Calculated properties

| formula | case | theory | remark | result |
|---|---|---|---|---|
| amorphous In-Zn oxide (In:Zn = 1:2) | 24 In atoms, defect-free, quenched sample 6 | LAK on r²SCAN geometries | such values missed their lab check, which had only other elements; a learned potential made the glass | mean absolute ¹¹⁵In NQCC (C_Q) over all In nuclei 201 MHz; mean absolute ¹¹⁵In quadrupolar coupling constant C_Q over the 15 sites coordinated by 5 O atoms 212 MHz; mean absolute ¹¹⁵In quadrupolar coupling constant C_Q over the 9 sites coordinated by 6 O atoms 183 MHz |
| amorphous In-Ga-Zn oxide (In:Ga:Zn = 4:1:1) | 48 In atoms, defect-free, quenched sample 7 | r²SCAN with semicore states | such values missed their lab check, which had only other elements; a learned potential made the glass | mean absolute ¹¹⁵In NQCC (C_Q) over all In nuclei 199 MHz; mean absolute ¹¹⁵In quadrupolar coupling constant C_Q over the 6 sites coordinated by 4 O atoms 224 MHz; mean absolute ¹¹⁵In quadrupolar coupling constant C_Q over the 15 sites coordinated by 5 O atoms 204 MHz; mean absolute ¹¹⁵In quadrupolar coupling constant C_Q over the 26 sites coordinated by 6 O atoms 190 MHz |